DFT results

amorphous Si3N4 with 4.3 NH2 and 4.3 NH per nm², reaction [C2H4S2]H* + HfCl4 → [C2H4S2]HfCl3* + HCl at a full inhibitor layer of 1,2-ethanedithiol (bound by ethanedithiol + NH2* → C2H5S2* + NH3; 3.4 per nm²), less one molecule per cell,, 1.16 nm² cell | rev-vdW-DF2//r²SCAN+rVV10 (remark: not checked against measurements; its edge-sharing tetrahedra may be unusually reactive; one patch of a glass that a learned potential made; the reference layer relaxed to a lower form; the slab has a lower form) | E(adsorbed products) − E(separated reactants) -0.03 eV | reaction energy from the separated reactants to the separated products 0.45 eV
decomposition of MoO$_{2}$Cl* into MoOCl* and O* over the Mo/Si-terminated (110) facet of MoSi$_{2}$ in its tetragonal phase | optB88-vdW//rev-vdW-DF2 (remark: this method puts whole depositions too far uphill) | reaction energy at infinite separation of the adsorbed species -0.33 eV
bare W(110) surface, reaction APTES → Si(OEt)2(C3H8N)* + OEt* (APTES = (3-aminopropyl)triethoxysilane), 1.13 nm² cell | rev-vdW-DF2//r²SCAN+rVV10 (remark: not checked against measurements) | energy of the adsorbed products relative to the separated reactants, with surface annealing -3.61 eV
bond cleavage in NH$_{2}$NH* yielding NHNH* and H* on the Mo/N-terminated (001) facet of β-phase Mo$_{2}$N | r²SCAN+rVV10//rev-vdW-DF2 (remark: not checked against measurements) | reaction energy at infinite separation of the adsorbed species -0.69 eV
methylated a-SiO$_{2}$ representing SiOCH, with surface densities of 2.8 nm⁻² for Si-CH$_{3}$ and 1.4 nm⁻² for OH, reaction O-H* + Ru(EtCp)(dmpd) → O-Ru(EtCp)* + Hdmpd (Ru(EtCp)(dmpd) = (2,4-dimethylpentadienyl)(ethylcyclopentadienyl)ruthenium) at a full inhibitor layer of (dimethylamino)trimethylsilane (bound by SiMe3(NMe2) + H* → SiC3H9* + C2H7N; 0.7 per nm²), 1.45 nm² cell | rev-vdW-DF2//r²SCAN+rVV10 (remark: not checked against measurements; one patch of a glass that a learned potential made; the slab may have a lower form) | E(adsorbed products) − E(separated reactants) 0.20 eV | reaction energy from the separated reactants to the separated products 1.83 eV
*MoHF$_{4}$ → *MoF$_{4}$ + *H over Mo(110) | r²SCAN+rVV10//rev-vdW-DF2 (remark: this method puts whole depositions too far uphill) | reaction energy at infinite separation of the adsorbed species -0.64 eV
clean (10$\bar{1}$0)-oriented InN surface, reaction Ge (adatom) + In (top layer) → Ge (top layer) + In (adatom) (an adatom's exchange into the top layer), 1.61 nm² cell | RPBE//r²SCAN+rVV10 (remark: not checked against measurements) | reaction energy, E(products) − E(reactants) -1.12 eV
surface reaction cyclo[C(CHCH$_{3}$)CHCHCHCH]* → cyclo[C(CHCH$_{2}$)CHCHCHCH]* + H* on a CsCl-type RuSi(110) surface terminated by both Ru and Si | r²SCAN+rVV10//rev-vdW-DF2 (remark: not checked against measurements) | reaction energy at infinite separation of the adsorbed species 0.16 eV
reaction B2* → 2 B* on Al-terminated γ-TiAl(110) | RPBE//rev-vdW-DF2 (remark: not checked against measurements) | reaction energy at infinite separation of the adsorbed species 0.97 eV
organosilicate glass (SiCOH) with CH3/Si = 1/3 (Si$_{30}$C$_{10}$O$_{55}$H$_{30}$ model), reaction Si-O + H2O → Si-OH + H-O of one molecule with one Si-O bond, lowest found in a search over such bonds | r²SCAN+rVV10 (remark: this method missed its lab check on reaction energies; the glass is a bond-switching model) | reaction energy relative to the gas-phase molecule and the pristine glass (negative = exothermic) -0.76 eV
MoBr$_{4}$(a) + Si(a) → MoBr$_{3}$(a) + SiBr(a) on Mo$_{3}$Si(110) (Si-terminated) | optB88-vdW//rev-vdW-DF2 (remark: this method puts whole depositions too far uphill) | reaction energy at infinite separation of the adsorbed species -0.32 eV
elementary step Si$_{3}$H$_{8}$* → SiH$_{3}$SiHSiH$_{3}$* + H* on the Si-terminated (011) surface of IrSi (axes b < a < c) | optB88-vdW//rev-vdW-DF2 (remark: not checked against measurements; an adsorbate has partly split) | reaction energy at infinite separation of the adsorbed species -1.81 eV
CCHCCHC(ads) → CCHC(ads) + CHC(ads) on Ru(0001) | optB88-vdW//rev-vdW-DF2 (remark: not checked against measurements) | reaction energy at infinite separation of the adsorbed species 0.18 eV
CH$_{2}$* dissociation to CH* + H* on the TiN(100) surface exposing both N and Ti | optB88-vdW//rev-vdW-DF2 (remark: not checked against measurements) | reaction energy at infinite separation of the adsorbed species 0.68 eV
bare Cu(111) surface, reaction [C2H3O2]* + Hf(NEtMe)4 → NEtMe* + [C2H3O2]Hf(NEtMe)3* (Hf(NEtMe)4 = tetrakis(ethylmethylamido)hafnium) at a full inhibitor layer of acetic acid (bound by AcOH → C2H3O2* + ½ H2; 6.7 per nm²), less one molecule per cell,, 1.48 nm² cell | optB88-vdW//r²SCAN+rVV10 (remark: not checked against measurements; a product has no bond to the surface, and might desorb) | E(adsorbed products) − E(separated reactants) -1.30 eV
a-SiC:H with 42 at.% H (modeled as Si$_{40}$C$_{44}$H$_{60}$), reaction Si-C + HF → Si-F + H-C of one molecule with one Si-C bond, at one 1.89 Å bond picked as typical, with the attacked Si bonded to 4 C, and the leaving C to 2 H and 2 Si at angles of 105°, 107° and 115° to the bond | r²SCAN+rVV10 (remark: this method missed its lab check on reaction energies; the glass is a bond-switching model) | reaction energy relative to the gas-phase molecule and the pristine glass (negative = exothermic) 0.07 eV